Simulation summary

tetragonal MoHfSb (I4/mmm), neutral antisite molybdenum on the antimony sublattice, vs. pure elements, 30 atoms/cell; r2SCAN-L (remark: doubtful: it includes the strain energy of another functional's geometry); E_form 3.2 eV
Mg6SSe5 (P31m); M08-HX; theoretical band gap 5.8 eV
NiCo2Ge2 (P-6m2), Pd substituting for Ni, 1 in 6; PBEsol (remark: not the ground state); energy of substitution 0.9 eV
trigonal Ga2Au2ScY (11-20) surface (P-3m1), 8.8 Å thick layer; mBEEF; E_vac − E_F 4.4 eV
monoclinic HgCd2SeTe2 (010) surface (Cm), 9.0 Å thick layer; MS2; theoretical band gap 1.3 eV
TaMn2Ge (P4/mmm), Pb substituting for Ta, 1 in 8; LDA (remark: doubtful: the average over energy may be far from the value at the Fermi level itself, and can even change the other way); spin polarization near E_F -41.43 %
tetragonal InNi4Ca2Sb3 (P-4m2); HSE06; density of electronic states g(E) within roughly 0.4 eV on either side of the Fermi level 0.390 states/eV per atom
ScNbO4 (C2/c), (010) surface, 10.5 Å film; LDA (remark: doubtful: it includes the strain energy of another functional's geometry); surface energy per unit area 1.3 J m⁻²